Simulation summary

With WC, we obtain for ordered Zn0.75Hg0.25S in P-43m a formation energy from the elements of -0.7 eV per atom.
With GGA-PBEsol, we obtain for Sc2SiS in R-3m a Debye temperature (elastic) of 422.5 K.